Calculated properties

## TiCrCl6 (C2/c)
r2SCAN+U+rVV10 results
calculated least direct gap: 1.49 eV